Calculated properties

DFT (r2SCAN) gives Zr3Zn3C (space group No. 227) a resistivity temperature coefficient α at room temperature of 0.38 % per K, a specific electrical resistance at 77 K of 32 μΩ-cm, a resistivity of a 8 nm nanowire along the most favorable of the three axes at room temperature of 260 μΩ-cm, a current-weighted average electron MFP ⟨ℓ⟩ at room temperature of 1.5 nm, a Drude relaxation time at room temperature of 6.8 fs and a Wiedemann–Franz electronic thermal conductivity at room temperature of 3.2 W/m·K.
DFT (r2SCAN) gives Hf2ZrN2 (space group No. 166) a resistivity temperature coefficient α at room temperature of 0.42 % per K, a specific electrical resistance at 77 K of 3.8 μΩ-cm, a resistivity of a 8 nm nanowire along the most favorable of the three axes at room temperature of 38 μΩ-cm, a current-weighted average electron MFP ⟨ℓ⟩ at room temperature of 6.5 nm, a Drude relaxation time at room temperature of 12 fs and a Wiedemann–Franz electronic thermal conductivity at room temperature of 22 W/m·K.
DFT (r2SCAN) gives LaPtGa6 (space group No. 123) a resistivity temperature coefficient α at room temperature of 0.35 % per K, a specific electrical resistance at 77 K of 4.1 μΩ-cm, a resistivity of a 8 nm nanowire along the most favorable of the three axes at room temperature of 35 μΩ-cm, a current-weighted average electron MFP ⟨ℓ⟩ at room temperature of 8.7 nm, a Drude relaxation time at room temperature of 9.7 fs and a Wiedemann–Franz electronic thermal conductivity at room temperature of 33 W/m·K.
DFT (r2SCAN) gives SrAg2Ge2 (space group I4/mmm) a resistivity temperature coefficient α at room temperature of 0.35 % per K, a specific electrical resistance at 77 K of 2.4 μΩ-cm, a resistivity of a 8 nm nanowire along the most favorable of the three axes at room temperature of 22 μΩ-cm, a current-weighted average electron MFP ⟨ℓ⟩ at room temperature of 12 nm, a Drude relaxation time at room temperature of 13 fs and a Wiedemann–Franz electronic thermal conductivity at room temperature of 56 W/m·K.
DFT (r2SCAN) gives NdPt (space group No. 63) a resistivity temperature coefficient α at room temperature of 0.34 % per K, a specific electrical resistance at 77 K of 3.1 μΩ-cm, a resistivity of a 8 nm nanowire along the most favorable of the three axes at room temperature of 20 μΩ-cm, a current-weighted average electron MFP ⟨ℓ⟩ at room temperature of 8.4 nm, a Drude relaxation time at room temperature of 12 fs and a Wiedemann–Franz electronic thermal conductivity at room temperature of 50 W/m·K.
DFT (r2SCAN) gives Zr2Ni7 (space group No. 12) a resistivity temperature coefficient α at room temperature of 0.37 % per K, a specific electrical resistance at 77 K of 3.3 μΩ-cm, a resistivity of a 8 nm nanowire along the most favorable of the three axes at room temperature of 31 μΩ-cm, a current-weighted average electron MFP ⟨ℓ⟩ at room temperature of 6.1 nm, a Drude relaxation time at room temperature of 19 fs and a Wiedemann–Franz electronic thermal conductivity at room temperature of 30 W/m·K.
DFT (r2SCAN) predicts that La5P4S (space group No. 71) has a resistivity temperature coefficient α at room temperature of 0.38 % per K, a specific electrical resistance at 77 K of 3.3 μΩ-cm, a resistivity of a 8 nm nanowire along the most favorable of the three axes at room temperature of 53 μΩ-cm, a current-weighted average electron MFP ⟨ℓ⟩ at room temperature of 14 nm, a Drude relaxation time at room temperature of 21 fs and a Wiedemann–Franz electronic thermal conductivity at room temperature of 28 W/m·K.
DFT (r2SCAN) gives CaRh3B2 (space group No. 191) a resistivity temperature coefficient α at room temperature of 0.42 % per K, a specific electrical resistance at 77 K of 1.1 μΩ-cm, a resistivity of a 8 nm nanowire along the most favorable of the three axes at room temperature of 24 μΩ-cm, a current-weighted average electron MFP ⟨ℓ⟩ at room temperature of 27 nm, a Drude relaxation time at room temperature of 36 fs and a Wiedemann–Franz electronic thermal conductivity at room temperature of 78 W/m·K.
PBEsol+SOC predicts that Ca4Ir7Sb6 (space group No. 229) has a resistivity temperature coefficient α at room temperature of 0.35 % per K, a specific electrical resistance at 77 K of 21 μΩ-cm, a resistivity of a 8 nm nanowire along the most favorable of the three axes at room temperature of 150 μΩ-cm, a current-weighted average electron MFP ⟨ℓ⟩ at room temperature of 4.6 nm, a Drude relaxation time at room temperature of 12 fs and a Wiedemann–Franz electronic thermal conductivity at room temperature of 6.4 W/m·K.
DFT (r2SCAN) predicts that BaPtP (space group No. 198) has a resistivity temperature coefficient α at room temperature of 0.37 % per K, a specific electrical resistance at 77 K of 21 μΩ-cm, a resistivity of a 8 nm nanowire along the most favorable of the three axes at room temperature of 200 μΩ-cm, a current-weighted average electron MFP ⟨ℓ⟩ at room temperature of 4.8 nm, a Drude relaxation time at room temperature of 13 fs and a Wiedemann–Franz electronic thermal conductivity at room temperature of 5.4 W/m·K.
DFT (r2SCAN) predicts that MgZrNi4 (space group No. 216) has a resistivity temperature coefficient α at room temperature of 0.37 % per K, a specific electrical resistance at 77 K of 3.3 μΩ-cm, a resistivity of a 8 nm nanowire along the most favorable of the three axes at room temperature of 46 μΩ-cm, a current-weighted average electron MFP ⟨ℓ⟩ at room temperature of 9.2 nm, a Drude relaxation time at room temperature of 28 fs and a Wiedemann–Franz electronic thermal conductivity at room temperature of 31 W/m·K.
DFT (r2SCAN) predicts that Pr7Pt3 (space group No. 186) has a resistivity temperature coefficient α at room temperature of 0.34 % per K, a specific electrical resistance at 77 K of 61 μΩ-cm, a resistivity of a 8 nm nanowire along the most favorable of the three axes at room temperature of 260 μΩ-cm, a current-weighted average electron MFP ⟨ℓ⟩ at room temperature of 1.3 nm, a Drude relaxation time at room temperature of 5.4 fs and a Wiedemann–Franz electronic thermal conductivity at room temperature of 2.7 W/m·K.